First-principles data

Q: What does r2SCAN+rVV10 give for a 2D form of 2H-WS2 (1-layer slab)?
A: The calculated smallest direct gap is 2.014 eV.
When bulk WS2 (P63/mmc) is measured, the smallest direct gap is 2.0 eV (300 K, A exciton transition energy, exciton binding not added).

Task: estimate the HSE06@PBE result for a (11-20)-oriented surface of Pb2STe (P3m1, trigonal) (thickness t = 8.6 Å).
Answer: calculated smallest direct gap 1.434 eV